## Ga diffusion within the Σ5 symmetric tilt grain boundary with (310) boundary plane and [001] tilt axis in fcc Au
r²SCAN results
remark: this method missed its lab check
E(substitutional Ga) − E(most stable Ga state there): 0.00 eV
energy of the Ga_Au–v_Au pair above the most favourable Ga configuration there: 0.30 eV
energy of interstitial or interstitialcy Ga above the most favourable Ga configuration there: 0.23 eV

## bulk diffusion of Ga in fcc Al
GGA-PBEsol results
remark: the same calculation in r2SCAN missed its lab check
E(substitutional Ga) − E(most stable Ga state there): 0.00 eV
energy of the Ga_Al–v_Al pair above the most favourable Ga configuration there: 0.69 eV